- 4H-SiC, complex of a C antisite on the Si site and F replacing C, 4H polytype, charge 0, spin 1/2, on the hexagonal site of Si and the quasi-cubic site of C, about Cs symmetry: r2SCAN on HSE06 geometries sum of C atomic spin populations 0.74 electrons, sum of F atomic spin populations 0.01 electrons, sum of Si atomic spin populations 0.25 electrons
- cubic diamond (C), complex of Ge at a substitutional site and interstitial C, charge +1, spin 1/2, about C1 symmetry: DFT-HSE06 sum of C atomic spin populations 0.99 electrons, sum of Ge atomic spin populations 0.01 electrons
- monoclinic HfO₂, complex of C replacing O and a Li interstitial defect, charge 0, spin 1/2, on the O site with 4 Hf at a mean 2.20 Å, about C1 symmetry: r2SCAN on HSE06 geometries sum of C atomic spin populations 0.69 electrons, sum of Hf atomic spin populations 0.11 electrons, sum of Li atomic spin populations 0.00 electrons, sum of O atomic spin populations 0.20 electrons
- β-Ga₂O₃, complex of C replacing O and Si replacing Ga, charge 0, spin 1/2, on the Ga site with 4 O at a mean 1.84 Å and the O site with 3 Ga at a mean 1.87 Å, about C1 symmetry: DD-PBE0 on HSE06 geometries sum of C atomic spin populations 0.80 electrons, sum of Ga atomic spin populations 0.01 electrons, sum of O atomic spin populations 0.16 electrons, sum of Si atomic spin populations 0.03 electrons